{"compound": "tetragonal TaOBr₃", "space_group": "P4₂/mnm", "system": "N_{O}", "method": "the study of a defect (r2SCAN+rVV10, along one configuration coordinate)", "acceptor-related photoluminescence bandwidth (room temperature) [eV]": 0.53, "defect Huang-Rhys factor S": 18.7}
{"compound": "ThNF", "space_group": "Pnma", "system": "C on N's site", "method": "the study of a defect (r2SCAN, along one configuration coordinate)", "acceptor-related photoluminescence bandwidth (room temperature) [eV]": 0.49, "defect Huang-Rhys factor S": 12.6}